First-principles data

TiIn2AlO6 (R3)
functional: AM05
calculated VBM–CBM gap: 0.00 eV

TiNb5NiPt (Pmm2)
functional: HSE06
enthalpy of formation: -0.33 eV/atom

hexagonal ordered Sr0.5Ca0.5Pt3In2 (P6/mmm, #191)
functional: r2SCAN
remark: doubtful
density of states within about 0.4 eV of the Fermi energy: 0.257 states/eV per atom

rhombohedral intermetallic Sc4AgNi2Cd (R-3m, #166)
functional: HSE06
calculated VBM–CBM gap: 0.00 eV

orthorhombic LaRu2Si (lanthanum ruthenium silicide) (Cmcm, #63)
functional: r2SCAN
a-axis length: 4.357 angstrom
lattice constant b: 16.31 angstrom
lattice constant c: 4.284 angstrom
D_calc: 8.055 g/cc
mean nearest-neighbour (NN) spacing: 2.563 angstrom
shortest Si–X distance (X in the first shell): 2.399 angstrom

tetragonal intermetallic Nb2MoRu (P4/mmm, #123)
functional: r2SCAN
remark: doubtful
average Fermi velocity: 4.162 10⁵ m/s

rhombohedral KAg2PCl6 (R3, #146), biaxial ε_∥ = +2%, (0001) plane
functional: r2SCAN
remark: doubtful
conduction-band effective mass: 2.06 m_0

tetragonal intermetallic Ti4Cu3 (I4/mmm, #139)
functional: r2SCAN
enthalpy of formation: -0.12 eV/atom

monoclinic CdFe3N4 (cadmium iron nitride) (Pc, #7)
functional: MACE-MPA-0 (machine-learned potential)
lowest zone-center optical phonon frequency (negative if imaginary): 61.64 1/cm

orthorhombic Co3NP (Cmcm, #63)
functional: PBEsol
atomic volume: 9.3 Å3/atom

tetragonal CaMnO2 (calcium manganese oxide) (P4/mmm, #123), ↑↑↓↓ spin order
functional: r2SCAN
density of states within about 0.4 eV of the Fermi energy: 0.178 states/eV per atom
maximum spin magnetic moment on a single atom: 3.440 μB
energy difference ΔE with respect to the FM-initialised solution: 1.033 meV per Mn atom

monoclinic C3H3IN2O3 (P2_1/m, #11), pressure: 4.5 GPa
functional: rVV10
remark: without LO-TO splitting
highest-frequency Γ mode without LO–TO splitting: 3152 1/cm

2H-NbS2 (P63/mmc), started as trigonal prismatic (2H)
functional: r2SCAN
remark: doubtful: it includes the strain energy of another functional's geometry
enthalpy of formation: -1.22 eV/atom
experiment: NbS2 (phase not stated): formation enthalpy = -356 kJ/mol (298.15 K)

CaCuO2 (Cmmm)
functional: r2SCAN
atomic volume: 11.7 Å3/atom

rhombohedral CaLa2RhO6 (calcium lanthanum rhodium oxide) (R-3, #148), -2.25% biaxial strain in (0001), no Poisson relaxation
functional: OFR2
calculated VBM–CBM gap: 0.00 eV

orthorhombic Hf3TiC3N (Amm2, #38)
functional: PET-MAD-S 1.6 (machine-learned potential)
remark: without LO-TO splitting
highest-frequency Γ mode without LO–TO splitting: 712 1/cm